Calculations on a Ti atom (in C4H13N2OTi; bonded to O and 2 N, and to 2 O of the surface) of the adsorbed product of the step O-Ti(NMe2)3* + H2O → O-Ti(NMe2)2(OH)* + HNMe2 (earlier: Ti(NMe2)4 binds at O-H and loses NMe2 as HNMe2) on hydroxylated (0001) surface of hexagonal La$_{2}$O$_{3}$ with 10.0 OH groups per nm² (coverage 0.83 × 10¹⁴ cm⁻²) with r2SCAN+rVV10 (remark: one of several forms of this termination; the surface is metastable, as it has a lower form; the product may have lower forms) yield a bond length Ti-O of 1.96 Å, a shortest bond length Ti-N of 1.97 Å, a longest bond length Ti-N of 1.98 Å, a shortest bond length Ti-O (to the surface) of 1.77 Å, a longest bond length Ti-O (to the surface) of 2.11 Å and a height above the adsorbate-free surface's top heavy atom of 1.3 Å.